r2SCAN run on CsPtUO6 [Imma] finished: L* (CIELAB colour) = 52, CIELAB a* = 0.00, colour coordinate b* = -9, chroma (C*ab) = 9
r2SCAN run on tetragonal Ag₂Cs₂F₇K [#139] finished: L* (CIELAB colour) = 53, CIELAB a* = 11, colour coordinate b* = 79, chroma (C*ab) = 80
r2SCAN run on Co5Pt4 [I4/mmm] finished: L* (CIELAB colour) = 86, CIELAB a* = 0.00, colour coordinate b* = 2, chroma (C*ab) = 2
r2SCAN run on tetragonal Pd₃Zn [#139] finished: L* (CIELAB colour) = 84, CIELAB a* = 1, colour coordinate b* = 3, chroma (C*ab) = 3
r2SCAN run on tetragonal In₅Mg₂ [#139] finished: L* (CIELAB colour) = 90, CIELAB a* = 0.00, colour coordinate b* = -2, chroma (C*ab) = 2
r2SCAN run on Sc2PdCuAl4 [Amm2] finished: L* (CIELAB colour) = 79, CIELAB a* = 1, colour coordinate b* = 5, chroma (C*ab) = 5
r2SCAN run on Y4Mg3Bi [R-3m] finished: L* (CIELAB colour) = 78, CIELAB a* = 3, colour coordinate b* = 2, chroma (C*ab) = 4
r2SCAN run on orthorhombic Ca₃PtSr [#65] finished: L* (CIELAB colour) = 83, CIELAB a* = -4, colour coordinate b* = 17, chroma (C*ab) = 18